First-principles data

Calculations on 3C-SiC (F-43m) with Ti on 6.25% of the C sites (3.0×10²¹ cm⁻³) (periodic array of neutral dopants, at the undoped r2SCAN lattice, site symmetry 3m, no spin-orbit coupling) with DFT-r2SCAN (remark: not checked against measurements; the valence band edge is ill-defined) yield a theoretical mean energy of the Ti d level in the gap (above the valence band edge) of 1.28 eV, a theoretical bottom of the Ti d level in the gap (above the valence band edge) of 0.800 eV, a theoretical top of the Ti d level in the gap (above the valence band edge) of 1.95 eV, a filling of the Ti d level in the gap of 100 % and a share on Ti of the Ti d level in the gap of 46 %.